Computed values

We ran r2SCAN on HfCrCo [Imma] and found that its shortest Cr–Cr distance is 2.37 Å, its minimum chromium–cobalt bond distance d_min is 2.50 Å and its minimum hafnium–cobalt bond distance d_min is 2.83 Å.
We ran r2SCAN+rVV10 on monoclinic Rb3Bi2ScS6 [C2/m] and found that its minimum scandium–sulfur bond distance d_min is 2.64 Å, its minimum bismuth–sulfur bond distance d_min is 2.83 Å and its minimum rubidium–sulfur bond distance d_min is 3.24 Å.
We ran r2SCAN on tetragonal Sr2Pt4CuP3 [P-4m2] and found that its minimum platinum–phosphorus bond distance d_min is 2.37 Å, its minimum platinum–copper bond distance d_min is 2.47 Å and its minimum strontium–copper bond distance d_min is 3.19 Å.
We ran r2SCAN on Li3BN2 [I41/amd] and found that its minimum boron–nitrogen bond distance d_min is 1.34 Å and its minimum lithium–nitrogen bond distance d_min is 1.97 Å.
We ran r2SCAN+rVV10 on trigonal NaSrBiCl6 [P-31c] and found that its minimum bismuth–chlorine bond distance d_min is 2.72 Å, its minimum sodium–chlorine bond distance d_min is 2.84 Å and its minimum strontium–chlorine bond distance d_min is 2.88 Å.
When monoclinic Ta5Nb2Pt [C2/m] is calculated with r2SCAN, the minimum tantalum–niobium bond distance d_min is 2.79 Å, the shortest Ta–Ta distance is 2.82 Å and the minimum tantalum–platinum bond distance d_min is 2.84 Å.
When orthorhombic LaZr2Sn [Cmcm] is calculated with r2SCAN, the shortest Zr–Zr distance is 3.14 Å, the minimum zirconium–tin bond distance d_min is 3.17 Å and the minimum lanthanum–tin bond distance d_min is 3.31 Å.
We ran r2SCAN on triclinic Bi3OsO8 [P-1] and found that its minimum osmium–oxygen bond distance d_min is 1.79 Å and its minimum bismuth–oxygen bond distance d_min is 2.18 Å.
We ran r2SCAN on YNb2N4 [Cmcm] and found that its minimum niobium–nitrogen bond distance d_min is 2.02 Å and its minimum yttrium–nitrogen bond distance d_min is 2.35 Å.
We ran r2SCAN on orthorhombic Ga2SnS4 [Cccm] and found that its minimum gallium–sulfur bond distance d_min is 2.27 Å and its minimum tin–sulfur bond distance d_min is 3.05 Å.
When rhombohedral CaPd2Ga [R-3m] is calculated with r2SCAN, the minimum palladium–gallium bond distance d_min is 2.58 Å and the minimum calcium–palladium bond distance d_min is 2.95 Å.
When orthorhombic MgRuSn2 [Cmcm] is calculated with r2SCAN, the minimum ruthenium–tin bond distance d_min is 2.71 Å and the minimum magnesium–ruthenium bond distance d_min is 2.88 Å.
When tetragonal Sr2Sb2Te [I4/mmm] is calculated with r2SCAN+rVV10, the shortest Sb–Sb distance is 3.05 Å, the minimum strontium–antimony bond distance d_min is 3.39 Å and the minimum strontium–tellurium bond distance d_min is 3.56 Å.
When SrPd2InSn [P21/m] is calculated with r2SCAN, the minimum palladium–tin bond distance d_min is 2.64 Å, the minimum palladium–indium bond distance d_min is 2.74 Å and the minimum strontium–palladium bond distance d_min is 3.29 Å.
We ran r2SCAN on tetragonal NaClF4 [I-4m2] and found that its minimum chlorine–fluorine bond distance d_min is 1.82 Å and its minimum sodium–fluorine bond distance d_min is 2.45 Å.
We ran r2SCAN on tetragonal La2Cd2SbPO2 [P4mm] and found that its minimum lanthanum–oxygen bond distance d_min is 2.41 Å, its minimum cadmium–phosphorus bond distance d_min is 2.70 Å and its minimum cadmium–antimony bond distance d_min is 2.89 Å.